Q: What does GAM give for Ni substituting for Co (next to 2 Ge and 2 P) in tetragonal Ca2Co4Ge3P (P4mm) (25% Ni)?
A: The near-Fermi-level density of states (DOS, window half-width ≈ 0.4 eV) is 0.602 states/eV per atom, the spin polarization ratio near the Fermi energy is -8.82 %, the net magnetic moment of the simulation cell (spin only) is 1.258 μB and the max. atomic spin moment ms is 1.003 μB.